At the r2SCAN+rVV10 level, face-centered cubic Al (110)/orthorhombic LaScO₃ (100) shows a shortest distance across of 1.78 Å and an interface dipole of 1.14 eV.
According to r2SCAN+rVV10, L12 NbRh₃ (110)/trigonal Si₃N₄ (10-10) has a shortest distance across of 2.12 Å and an interface dipole of -1.52 eV.